First-principles data

According to r2SCAN on r2SCAN+rVV10 geometries, a surface Cu atom (bonded to 9 Cu, and to Ge of the adsorbate; level with the adsorbate-free surface's top heavy atom; one of 2 alike) beside reacted GeH4 (split into GeH3 (on Cu) and H (on Cu)) on bare Cu(111) (coverage 1.14 per nm²) (remark: other products may be lower) has a Bader charge on Cu in the ground state of 0.01 e, a Q_Bader of Cu (final state, incl. core-hole charge) of 0.51 e and a range (max − min) of Cu 2p3/2 shifts over like atoms in the initial-state approximation of 0.21 eV.